Simulation summary

Task: estimate the LAK ΔSCF on r2SCAN geometries result for an In atom (with a share of the trapped electrons; neighbours O at 2.13, 2.14, 2.15 and 2.45 Å; nearest metal Zn at 2.76 Å; 1.9 Å from the defect) at an O vacancy (charge 0; the missing O was bonded to 1 In and 2 Zn; nearest metals Zn at 1.4 Å, Zn at 1.7 Å, In at 1.9 Å, Zn at 3.4 Å and Zn at 3.5 Å) in amorphous indium zinc oxide with an atomic In:Zn ratio of 1:1 (remark: not checked against measurements; a learned potential made the glass).
Answer: ΔEB(In 3d) with respect to the pristine-film In average 0.08 eV

Q: What does HSE06 ΔSCF give for an In atom (bonded to 4 O at 2.02 to 2.11 Å; 2.4 Å from the defect's centre; 3.8 Å into the amorphous InGaZn4O7 from the interface) at an O vacancy (charge +2; 5.5 Å into the amorphous InGaZn4O7 from the interface) in a stack of amorphous HfO2 on amorphous InGaZn4O7 (remark: atoms' shifts narrowly missed their lab check; one small model of the interface; includes a wider rearrangement of the stack)?
A: The ΔBE(In 3d) vs. the interior mean of defect-free amorphous InGaZn4O7 is 0.68 eV.